Within rev-vdW-DF2, Zn in place of one Ti atom 3.8 Å below the Si/Ti-terminated Ti5Si3(0001) surface (remark: this method missed its lab check on pure metals) is found to have an E$_{sub}$ (Zn replacing Ti, solid Zn and Ti as references) of 1.57 eV.
Within r²SCAN+rVV10 on rescaled rev-vdW-DF2 geometries, a single S_Ti substitution 2.2 Å below the (100) surface of TiN (S does not stay on-site when relaxed) (remark: the same calculation in rev-vdW-DF2 missed its lab check on pure metals; run without spin, though it may be magnetic; metastable, as the impurity lies over 1 eV lower away from the site) is found to have a reaction energy for substituting S for Ti, consuming H$_{2}$S(g) and releasing H$_{2}$(g) and Ti(s) of 7.97 eV and an impurity segregation energy, E(this site) − E(same site type 4.2 Å deep) of 0.18 eV.
Within r²SCAN+rVV10 on rescaled rev-vdW-DF2 geometries, Sn in place of one Si atom 5.0 Å below the Si/Ti-terminated TiSi(210) surface (axes b < c < a) (remark: the same calculation in rev-vdW-DF2 missed its lab check on pure metals) is found to have a Sn-for-Si substitution energy vs. α-Sn(s) and Si(s) of 1.99 eV.
Within rev-vdW-DF2, one Ir dopant at a first-layer Ru lattice site of the Ru(10$\bar{1}$1) slab (remark: this method missed its lab check on pure metals) is found to have an E$_{sub}$ (Ir replacing Ru, solid Ir and Ru as references) of -0.39 eV and an impurity segregation energy, E(this site) − E(same site type 4.4 Å deep) of -0.16 eV.